DFT results

According to vdW-DF-cx, Li₃N (lithium nitride) (Pm3̄m) (+2% uniaxial strain parallel to [001]) has a strain energy of 1.817 meV/atom and a uniaxial stress σ (positive in tension) of 1.937 GPa.
At the DFT-PBEsol level, LuScB₂O₆ (R3̄) (-1% uniaxial strain parallel to [0001]) shows a strain energy of 0.434 meV/atom and a uniaxial stress σ (positive in tension) of -1.315 GPa.
At the DFT-PBEsol level, Hg3SSe2 (P3m1) (-0.8% uniaxial strain along [11-20]) shows a strain energy of 0.186 meV/atom and a uniaxial stress σ (positive in tension) of -0.291 GPa.
According to PET-MAD-S 1.6 (machine-learned potential), zinc-blende mercury telluride (-0.5% uniaxial strain parallel to [110]) has a strain energy of 0.082 meV/atom and a uniaxial stress σ (positive in tension) of -0.181 GPa.
At the PET-MAD-S 1.6 (machine-learned potential) level, K₃AlP₂ (Ibam) (+2.4% biaxial strain parallel to (001), zero out-of-plane strain) shows a strain energy of 5.069 meV/atom and a ⟨σ_∥⟩ (tension positive) of 1.089 GPa.
According to EAM (force field), A15 Ta₃Au (+1% biaxial strain parallel to (001), zero out-of-plane strain) has a strain energy of 4.833 meV/atom and a ⟨σ_∥⟩ (tension positive) of 4.033 GPa.
At the DFT-r2SCAN level, γ-cesium lead iodide (ε_biax = -1% in the (001) plane) shows a strain energy of 0.673 meV/atom and a ⟨σ_∥⟩ (tension positive) of -0.237 GPa.
At the DFT (LDA) level, NbCo₂Zn (Fm3̄m) (ε_biax = +2.4% in the (001) plane) (remark: doubtful) shows a strain energy of 2.657 meV/atom and a ⟨σ_∥⟩ (tension positive) of 2.985 GPa.
According to DFT-PBEsol, AlInN2 (P-4m2) (+2% uniaxial strain along [100]) has a strain energy of 3.283 meV/atom and a uniaxial stress σ (positive in tension) of 4.140 GPa.
According to r²SCAN+D3(BJ)-ATM, MgAg₂GeSe₄ (I4̄) (+1.6% uniaxial strain parallel to [100]) has a strain energy of 0.520 meV/atom and a uniaxial stress σ (positive in tension) of 0.418 GPa.
According to r²SCAN+D4, Sr₂SiF₈ (C2/m) (+2% uniaxial strain parallel to [001]) has a strain energy of 1.976 meV/atom and a uniaxial stress σ (positive in tension) of 2.228 GPa.
According to DFT-PBEsol, rhombohedral germanium telluride (+1% uniaxial strain parallel to [112̄0]) has a strain energy of 0.627 meV/atom and a uniaxial stress σ (positive in tension) of 0.766 GPa.
At the PET-OMat-S (machine-learned potential) level, delta′-niobium nitride (ε_biax = +0.5% in the (112̄0) plane) shows a strain energy of 1.005 meV/atom and a ⟨σ_∥⟩ (tension positive) of 3.003 GPa.
According to WC, KIF2 (P63/mmc) (-3% biaxial strain in the (10-10) plane) has a strain energy of 4.762 meV/atom and a ⟨σ_∥⟩ (tension positive) of -1.016 GPa.
According to r²SCAN+D3(BJ), GaAl₃PAs₃ (Cm) (ε_biax = -1.5% in the (010) plane) has a strain energy of 5.355 meV/atom and a ⟨σ_∥⟩ (tension positive) of -2.636 GPa.
At the GAM level, CuGa3As2Te2 (P-4m2) (+1% biaxial strain in the (110) plane) shows a strain energy of 1.075 meV/atom and a ⟨σ_∥⟩ (tension positive) of 0.707 GPa.
According to DFT (LDA), arsenopyrite-type FeAsTe (-3% axial strain along [010] at fixed cross-section) has a strain energy of 17.14 meV/atom and a uniaxial stress σ (positive in tension) of -10.97 GPa.
At the r²SCAN+rVV10 level, RbAg₂AuS₂ (C2/m) (ε_biax = -1.6% in the (010) plane) shows a strain energy of 1.349 meV/atom and a ⟨σ_∥⟩ (tension positive) of -0.524 GPa.
According to DFT-r2SCAN, InGaAl₂P₂Sb₂ (P2) (ε_biax = +1.2% in the (001) plane) has a strain energy of 2.290 meV/atom and a ⟨σ_∥⟩ (tension positive) of 1.163 GPa.
According to DFT-r2SCAN, 4H-silicon carbide (+2.4% axial strain along [112̄0] at fixed cross-section) has a strain energy of 9.273 meV/atom and a uniaxial stress σ (positive in tension) of 11.84 GPa.
At the DFT-PBEsol level, TeSe₃O₁₂ (P2) (sheared by +1.5% between the [001] and [010] axes) shows a strain energy of 0.553 meV/atom and a shear stress of 1.053 GPa.
According to WC, ZnAlAsS (R3m) (ε_biax = -2.4% in the (0001) plane) has a strain energy of 11.71 meV/atom and a ⟨σ_∥⟩ (tension positive) of -3.743 GPa.
According to DFT-PBEsol, TlTeS (P1) (ε_biax = +2.25% in the (001) plane) has a strain energy of 2.047 meV/atom and a ⟨σ_∥⟩ (tension positive) of 0.482 GPa.
According to vdW-DF-cx, SrTiO₃ (strontium titanate) (R3̄) (ε_biax = +3% in the (101̄0) plane) has a strain energy of 14.40 meV/atom and a ⟨σ_∥⟩ (tension positive) of 5.668 GPa.
According to SevenNet-l3i5 (machine-learned potential), TiNb₂Mn₃ (P4/mmm) (-1% uniaxial strain parallel to [100]) has a strain energy of 0.622 meV/atom and a uniaxial stress σ (positive in tension) of -1.442 GPa.
According to WC, GaAl₅SbAs₅ (P3m1) (ε_biax = -4.5% in the (0001) plane) has a strain energy of 49.80 meV/atom and a ⟨σ_∥⟩ (tension positive) of -7.612 GPa.
At the DFT-PBEsol level, wurtzite boron phosphide (+2% uniaxial strain parallel to [112̄0]) shows a strain energy of 5.489 meV/atom and a uniaxial stress σ (positive in tension) of 7.625 GPa.
According to SevenNet-0+D3(BJ) (machine-learned potential), CdHOBr (P6₃mc) (ε_biax = +4.5% in the (0001) plane) has a strain energy of 14.71 meV/atom and a ⟨σ_∥⟩ (tension positive) of 3.041 GPa.
At the DFT-r2SCAN level, Ca₂Cd₃Se₄Te (Cm) (+2.25% axial strain along [100] at fixed cross-section) shows a strain energy of 3.654 meV/atom and a uniaxial stress σ (positive in tension) of 1.949 GPa.
According to DFT (LDA), TlInZnSiTe4 (I222) (+1.5% uniaxial strain along [100], other dimensions held) has a strain energy of 1.251 meV/atom and a uniaxial stress σ (positive in tension) of 1.108 GPa.
According to DFT-PBEsol, LaGeN2F (Cmcm) (-1.6% uniaxial strain along [100]) has a strain energy of 1.436 meV/atom and a uniaxial stress σ (positive in tension) of -1.889 GPa.
At the DFT-PBEsol level, SnSi₂Ge₃ (I4̄m2) (+2% axial strain along [001] at fixed cross-section) shows a strain energy of 3.341 meV/atom and a uniaxial stress σ (positive in tension) of 2.280 GPa.